We ran r²SCAN+SOC on ordered YLiSe₀.₇₅S₀.₂₅Te (space group #6) (remark: doubtful: it includes the strain energy of another functional's geometry) and found that its formation enthalpy is -1.70 eV/atom.
When Sc₃FeO₆ (space group #36) (spins ferromagnetic) is calculated with MS0 (remark: doubtful: it includes the strain energy of another functional's geometry), the formation enthalpy is -3.19 eV/atom.
We ran DFT-r2SCAN on AlGeP (space group #156) and found that its formation enthalpy is -0.43 eV/atom.
When WSiO4 (space group Pmm2) (Pmm2 order with 40% unlike pairs) is calculated with DFT-PBEsol, the formation enthalpy is -2.24 eV/atom.
When Ga2SeTe2 (space group R3m) is calculated with r²SCAN+rVV10, the formation enthalpy is -0.29 eV/atom.
When AlAgF6 (space group R-3) is calculated with DFT-r2SCAN (remark: doubtful: a missing or small moment may come from starting with too little spin, or none), the formation enthalpy is -2.39 eV/atom.
When SnSTe (space group #156) is calculated with DFT-HSE06 (remark: doubtful: it includes the strain energy of another functional's geometry), the formation enthalpy is -0.17 eV/atom.
When Ag₂Sb₂MnSe₆ (space group #5) (C2 order with 44% unlike pairs) is calculated with DFT-HSE06 (remark: doubtful: it includes the strain energy of another functional's geometry), the formation enthalpy is -0.30 eV/atom.
We ran rev-vdW-DF2 on ZrTaW (space group #74) (remark: doubtful: it includes the strain energy of another functional's geometry) and found that its formation enthalpy is -0.06 eV/atom.
We ran SevenNet-l3i5 (machine-learned potential) on CaYSe2 (space group P63/mmc) and found that its formation enthalpy is -1.83 eV/atom.
We ran DFT-r2SCAN on Pb2Ge3HgTe6 (space group C2/m) and found that its formation enthalpy is -0.15 eV/atom.
When Mg₃Pb₄S₃Se₄ (space group #160) is calculated with DFT-r2SCAN (remark: doubtful: it includes the strain energy of another functional's geometry), the formation enthalpy is -0.99 eV/atom.
When MoPbO₂ (space group #156) is calculated with rev-vdW-DF2, the formation enthalpy is -1.24 eV/atom.
We ran DFT-r2SCAN on NaLuTe2 (space group R-3m) and found that its formation enthalpy is -1.51 eV/atom.
When ordered Hg₀.₅Zn₀.₅S₀.₂₅Te₀.₇₅ (space group #47) is calculated with DFT-HSE06 (remark: doubtful: it includes the strain energy of another functional's geometry), the formation enthalpy is -0.13 eV/atom.
We ran SCAN+rVV10 on PdPtNi2Ge2 (space group P4mm) (remark: doubtful: it includes the strain energy of another functional's geometry) and found that its formation enthalpy is -0.50 eV/atom.
We ran SevenNet-l3i5 (machine-learned potential) on Ir₇Co (space group #225) and found that its formation enthalpy is -0.02 eV/atom.
We ran BLYP on CaLa₂Se₃ (space group #164) and found that its formation enthalpy is -2.09 eV/atom.
We ran TPSS on ordered MoNiGe₁.₅Si₀.₅ (space group #6) (remark: doubtful: it includes the strain energy of another functional's geometry) and found that its formation enthalpy is -0.14 eV/atom.
When Cu2Al2SeTe3 (space group C2) is calculated with SG4, the formation enthalpy is -0.31 eV/atom.
When Ag₂MgSiTe₄ (space group #82) is calculated with PET-OMat-S (machine-learned potential), the formation enthalpy is -0.29 eV/atom.
We ran SOGGA on LaIr₂In₂ (space group #139) and found that its formation enthalpy is -0.21 eV/atom.
When Ti₄InC₂O (space group #187) is calculated with DFT-HSE06, the formation enthalpy is -1.34 eV/atom.
We ran r²SCAN+D3(BJ) on Y₂H₂FBr₃ (space group #156) and found that its formation enthalpy is -2.18 eV/atom.
We ran DFT-r2SCAN on CsRb3Pb2Sb4 (space group Amm2) and found that its formation enthalpy is -0.40 eV/atom.
We ran SevenNet-0 (machine-learned potential) on Ir₃CuZn₄ (space group #63) and found that its formation enthalpy is -0.17 eV/atom.
When Pb2HfNbSe6 (space group P4/mmm) is calculated with SOGGA (remark: doubtful: it includes the strain energy of another functional's geometry), the formation enthalpy is -0.46 eV/atom.
We ran PET-OMAD-S (machine-learned potential) on Sr3LaAg4 (space group R-3m) and found that its formation enthalpy is -0.23 eV/atom.
When ordered Zr₀.₇₅Ti₀.₂₅Se₀.₅Te₁.₅ (space group #10) is calculated with rev-vdW-DF2, the formation enthalpy is -0.96 eV/atom.
When Zr3TiTa2Ge4 (space group Amm2) is calculated with r²SCAN+rVV10, the formation enthalpy is -0.77 eV/atom.
We ran DFT-r2SCAN on LiLaNiSi (space group #216) and found that its formation enthalpy is -0.40 eV/atom.
We ran DFT-HSE06 on TlInCuCl2Br2 (space group Cmcm) (remark: doubtful: it includes the strain energy of another functional's geometry) and found that its formation enthalpy is -0.69 eV/atom.